Calculated properties

melt-quenched amorphous InGaZnO4 (quench rate 270 K/ps), H atom (neighbours Ga at 1.67 Å (which has 3 O), In at 1.88 Å (5 O); nearest O at 2.53 and 2.56 Å; H at 2.20 Å) at an O vacancy holding two H (charge 0; as two H on metals; the missing O was bonded to 1 In, 1 Ga and 2 Zn; nearest metals Ga at 1.8 Å, Zn at 2.0 Å, In at 2.2 Å, Zn at 2.3 Å and In at 3.6 Å); LAK on r2SCAN geometries (remark: such values missed their lab check, which had only other elements; a learned potential made the glass); C_Q(²H): 0.091 MHz; asymmetry ηQ of the quadrupole coupling tensor: 0.02
alpha-quartz SiO2 in P3221, vacancy of O next to a vacancy of O, charge +1, spin 1/2, about C1 symmetry, nucleus: O with 2 Si at 1.61 to 1.64 Å, 1.64 Å from the atom with the most spin, the higher in isotropic coupling's size of 2 such; DD-PBE0 on HSE06 geometries (remark: this charge is never the stable one); a_iso(¹⁷O): -55.2 MHz; ¹⁷O anisotropic HFCC A_aniso (A∥ = A_iso + 2A_aniso): -7.31 MHz; CQ(¹⁷O): -5.43 MHz; N↑ − N↓ in the atom's Voronoi cell: 0.052 electrons
Al-doped Ir(100) (one substitutional Al in the topmost layer); r2SCAN+rVV10 on rescaled rev-vdW-DF2 geometries (remark: the same calculation in rev-vdW-DF2 missed its lab check on pure metals; the real surface reconstructs, unlike this one); E_f(Al_Ir) with respect to solid Al and Ir: -1.86 eV; impurity segregation energy, E(this site) − E(same site type 3.8 Å deep): -0.43 eV
the reaction Ru(EtCp)2* + O* → Ru(EtCp)* + cyclo[C(CH2CH3)(O)CHCHCHCH]* on Ru(0001); harmonic transition-state theory on RPBE//rev-vdW-DF2 (remark: the path may rise further; only an estimate, as no saddle converged); log10 of the forward reaction rate per site in s⁻¹ at unit coverages and 200 °C: 0.8; log10 of the forward reaction rate per site in s⁻¹ at unit coverages and 300 °C: 2.9; log10 of the forward reaction rate per site in s⁻¹ at unit coverages and 400 °C: 4.3; log10 of the site-normalized backward rate constant in s⁻¹ at unit coverages, 300 °C: 0.1